Calculated properties

r2SCAN+U run on SrCo(SO4)2 in R-3 finished: cobalt 3d occupation number per atom = 7.2, Co 3d-band center vs. VBM (occupied states) = -2.16 eV, sulfur 3p occupation number per atom = 1.2, S 3p-band center vs. VBM (occupied states) = -6.73 eV, oxygen 2p occupation number per atom = 4.9, O 2p-band center vs. VBM (occupied states) = -3.49 eV
r2SCAN run on Li3Pa2PuSe6 in C2/m finished: selenium 4p occupation number per atom = 4.6, Se 4p-band center vs. VBM (occupied states) = -3.68 eV
r2SCAN+U+rVV10 run on Fr3Mn2Cl7 in I4/mmm finished: manganese 3d occupation number per atom = 5.2, Mn 3d-band center vs. VBM (occupied states) = -2.48 eV, chlorine 3p occupation number per atom = 5.7, Cl 3p-band center vs. VBM (occupied states) = -1.59 eV
r2SCAN run on La2Ir2Zn in C2/c finished: zinc 3d occupation number per atom = 9.9, centroid of the occupied Zn 3d PDOS (E_F = 0) = -7.19 eV